Calculated properties

## Si(111) surface with each outermost Si atom capped by one H atom, N atom (in F2N; bonded to 2 F, and to Si of the surface) of reacted NF3 (split into F2N (on Si) and F (on Si)), coverage 0.87 per nm²
r²SCAN ΔSCF on r²SCAN+rVV10 geometries results
remark: not checked against measurements; other products may be lower; less sure, as electrons probably drifted into a level that the hole pulls down
N 1s CLS relative to N coordinated to 3 F in an isolated NF3 molecule: -7.71 eV
N 1s core-level shift minus its initial-state part, relative to N bonded to 3 F in gas-phase NF3: -3.24 eV

## cubic Ni3Si (Pm-3m), C bound to the Ni vacancy, C next to 5 Ni
r²SCAN results
closest C-Ni contact: 1.78 Å
off-center displacement of C from the vacancy at the nearest ideal Ni site: 1.56 Å

## fluorine-terminated (101) surface of α-cristobalite SiO2 with 4.9 F atoms/nm², surface Si atom (bonded to F and 3 O; 1.4 Å below the surface's top heavy atom; one of 4 alike)
r²SCAN+rVV10 results
d_Si-F: 1.57 Å
min. Si-O bond distance: 1.61 Å
longest Si–O bond: 1.62 Å

## (Sc, Nb) co-doped monoclinic HfO2 (P21/c) with 12.5% Sc and 12.5% Nb on the cation sites, stress-free, one quasi-random Hf24Sc4Nb4O64 cell
r²SCAN+rVV10 results
remark: not checked against measurements
relative energy with respect to the ferroelectric Pca2_1 phase: -43.2 meV per formula unit

## InGaZnO4 (P2/m), N on O's site, Ga and Zn ordered in rows, charge 0, spin 1/2, on the O site with 2 Ga and 2 Zn at a mean 2.03 Å, about Cs symmetry, nucleus: Ga with 4 O at 1.87 to 2.20 Å and 1 N at 1.92 Å, 1.92 Å from the atom with the most spin, mean of 2 alike
PBEsol on HSE06 geometries results
remark: the isotropic part lacks core polarization
isotropic hf interaction constant a of ⁶⁹Ga: -112 MHz
Ga-69 dipolar hyperfine constant A_dip (A∥ = A_iso + 2A_dip): 1.33 MHz

## H-terminated Si0.5Ge0.5(100)-(2×1) (one H per dimer atom), reaction Si-H* + SiHCl3 → Si-Cl* + SiH2Cl2, 1.22 nm² cell
r²SCAN+rVV10 results
remark: one random arrangement of the alloy
dTS(Si–Cl) of the bond formed in the reaction: 2.41 Å
dTS(Si–H) of the bond formed in the reaction: 1.60 Å
dTS(Si–H) of the bond cleaved in the reaction: 1.79 Å
minimum possible magnitude of the transition state's imaginary frequency: 131 cm⁻¹

## NMe3 adsorbed on hydroxylated α-Al2O3(0001), with 15.3 bridging OH per nm², coverage 0.73 per nm², intact
r²SCAN+rVV10 results
shortest H···N hydrogen-bond distance (surface O-H donor): 1.85 Å

## beta-Si3N4, As(N) defect, charge -3, spin 1/2, on the N site with 3 Si at a mean 1.74 Å, about C1 symmetry, nucleus: Si with 4 N at 1.71 to 1.75 Å, 3.44 Å from the atom with the most spin
HSE06 results
remark: this charge is never the stable one
integrated spin magnetization in the atom's Voronoi volume: 0.007 electrons
integrated s spin density inside the atomic PAW sphere: 0.001 electrons
atomic p spin population ρp (PAW sphere): 0.003 electrons
integrated d spin density inside the atomic PAW sphere: 0.001 electrons

## bare TiN(100), reaction RuO4 → RuO2* + O* + O* (in which further bonds part too), 1.16 nm² cell, gas at 10 Pa
transition-state theory on optB88-vdW//r²SCAN+rVV10 results
remark: r2SCAN+rVV10 missed its lab check on sticking probabilities; a higher saddle may lie on the way; a structure isn't fully relaxed; other bonds change too; the adsorbed molecule has a nearly broken bond; the product can fall back, so it assumes a further step that takes 1 s
log₁₀ of the net reaction rate per surface site (s⁻¹) at 150 °C, side reactions ignored: -8.6
log₁₀ of the net reaction rate per surface site (s⁻¹) at 250 °C, side reactions ignored: -6.8
log₁₀ of the net reaction rate per surface site (s⁻¹) at 350 °C, side reactions ignored: -5.6
log₁₀ of the net reaction rate per surface site (s⁻¹) at 450 °C, side reactions ignored: -4.8

## amorphous In-Ga-Zn oxide (In:Ga:Zn = 1:1:2), Ga atom (neighbours O at 1.82, 1.85, 1.85 and 1.89 Å; nearest metal Zn at 2.97 Å), defect-free, quenched sample 2
r²SCAN ΔSCF results
remark: not checked against measurements; a learned potential made the glass
ΔBE(Ga 2p) relative to the Ga mean in the defect-free film: -0.09 eV

## molybdenum substituted for cobalt at the Σ11 (113)[1-10] symmetrical tilt grain boundary in fluorite-structured CoSi2, one solute atom per 0.94 nm²
r²SCAN results
remark: not checked against measurements
minimum segregation energy over all sites, relative to a substitutional site in bulk CoSi2 (negative if bound): -1.75 eV

## hexagonal WC (P-6m2), O(i) migration, in the slowest direction, within the (001) plane
RPBE + harmonic transition-state theory on rescaled r²SCAN geometries and vibrations results
remark: not checked against measurements; a lower path may have been missed; most of the impurity would be trapped at vacancies, so a measured diffusivity would be lower
log₁₀ D (D in m²/s) at 100 °C: -42.7
log₁₀ D (D in m²/s) at 400 °C: -26.2
log₁₀ D (D in m²/s) at 800 °C: -18.5
effective activation energy of diffusivity, −kB d(ln D)/d(1/T), at 400 °C: 2.75 eV
log10 of the diffusion pre-exponential factor D0 (m²/s) at 400 °C: -5.6

## unpassivated Ge(111)-2×2 surface with germanium adatoms, reaction SiH2Cl2(g) → SiHCl2* + H* (dissociative adsorption; SiHCl2 goes to the Ge rest atom and H to the Ge adatom) at an adatom and the nearest rest atom (bare Ge and bare Ge), 1.66 nm² cell
RPBE//r²SCAN+rVV10 results
remark: r2SCAN+rVV10 missed its lab check on barriers
energy barrier measured from the adsorbed state: 0.80 eV
apparent activation energy (TS relative to the separated reactants): 1.00 eV
Ea,rev: 0.30 eV
effective energy barrier (largest climb from any state to any later state on the path): 1.00 eV

## LiRh3 (Imm2), axes a < c < b
r²SCAN + Boltzmann transport with electron-phonon scattering results
remark: this method missed its lab check on Hall coefficients for a constant mean free path; so anisotropic that a polycrystal's value can lie far from the mean
low-field ordinary Hall constant at 295 K for a field applied along the a direction (positive if hole-like): 0.982 ×10⁻¹⁰ m³/C
ordinary low-field Hall coefficient RH for B ∥ b at 295 K (negative for electrons): 1.39 ×10⁻¹⁰ m³/C
normal Hall coefficient at 295 K in a weak magnetic field parallel to c (negative for n-type conduction): 1.69 ×10⁻¹⁰ m³/C
ordinary RH at 295 K (low-field limit, directional average, negative if electron-like): 1.35 ×10⁻¹⁰ m³/C
Hall mobility μH limited by electron-phonon scattering (T = 295 K, from orientationally averaged quantities): 12 cm²/Vs

## CO adsorbed on Ru(0001) precovered with 5.9 CO per nm², 1.02 nm² cell
optB88-vdW//rev-vdW-DF2 results
remark: the same calculation in rev-vdW-DF2 missed its lab check on clean surfaces
adsorption energy ΔE_ads (exothermic negative): -1.87 eV
ΔE_ads relative to the clean surface (positive = weaker adsorption): 0.12 eV

## (Li, Sc)-codoped w-ZnO with Li on 8.33% and Sc on 8.33% of cation sites, stress-free, one quasi-random Zn40Li4Sc4O48 cell, single domain
PBEsol results
remark: not checked against measurements
piezoelectric stress constant e33: 1.20 C m⁻²
piezoelectric stress constant e31: -0.67 C m⁻²
piezoelectric stress constant e15: -0.43 C m⁻²
effective thin-film piezoelectric coefficient e31,f: -1.39 C m⁻²

## gas-phase dissociation Ir(C5Me5)(C2H4)2 → Ir(C2H4)2 + C5Me5
B2GP-PLYP-D3(BJ)//ωB97X-D3(BJ) results
remark: not checked against measurements
BDE(0 K): 4.30 eV

## monoclinic HfO2, H(i)–N(O) pair, on the O site with 3 Hf neighbours at a mean 2.08 Å, net spin 1 μB at charge +3 and 0 μB at charge +2, in a metastable form at charge +3
r²SCAN results
remark: it has rearranged away from the named sites; one charge is never the lowest (negative U); the pair isn't bound at some charges; one charge would lose its carrier to a band; such values missed their lab check
effective vibrational energy ħΩ of the charge +3 state along the +3/+2 configuration coordinate: 33 meV
ΔE_rel at q = +2, initial geometry q = +3: 1.23 eV
mean number of phonons emitted (Huang–Rhys factor) on relaxing in charge state +2 from the charge +3 geometry: 29
effective vibrational energy ħΩ of the charge +2 state along the +3/+2 configuration coordinate: 37 meV
emission FWHM at 0 K for electron capture in charge state +3: 0.59 eV

## gas-phase EI fragmentation pathway SeO2Cl2 + e⁻ → SeO2Cl + Cl⁺ + 2e⁻
r²SCAN-D4//ωB97X-D3(BJ) results
remark: not checked against measurements
minimum energy thermochemically required for the reaction at 0 K: 14.96 eV

## the reaction Si3H8* + Cl* → SiH3SiH2SiH2* + HCl* on Si-terminated NbSi2(10-12)
rev-vdW-DF2 results
remark: not checked against measurements
reaction energy relative to isolated adsorbed species, without coadsorbate interactions: 0.89 eV

## gas-phase reaction HfCp2Cl2 + Si(OH)(NH2)3 → Hf(OSi(NH2)3)CpCl2 + CpH, second reactant: a molecular model of a silanol on nitride; surface modeled: silicon nitride
ωB97M-V//ωB97X-D3(BJ) results
remark: not checked against measurements; another of the model's groups binds in the highest saddle, which may lie too low
298 K activation enthalpy for the singlet channel measured from the separated-reactant asymptote: 28.5 kJ/mol

## SiO2/Si0.75Ge0.25(001) strained to Si, Si dangling bond (backed by two Si and one Ge, a model of the Pb1 centre) near the interface, 1.0 Å into the Si0.75Ge0.25 from interface 1, total charge 0, reaction: Si• + HF → Si-F + H
r²SCAN+rVV10 results
remark: one path at one site in one model; an end point may not be fully relaxed; not checked against measurements
energy of the final state with respect to the neutral dangling bond plus free HF: 0.26 eV
reaction energy ΔEr with non-interacting reactants and non-interacting products: 0.41 eV

## clean (110) facet of Mo, pentanenitrile adsorbed, 1.12 nm² cell
r²SCAN+rVV10 results
molecular adsorption energy, E(surface + molecule) − E(surface) − E(molecule): -3.76 eV

## the Σ57 (871)[-111] symmetric tilt grain boundary in bcc W
RPBE results
remark: the same calculation in r2SCAN missed its lab check
γGB: 1.844 J/m²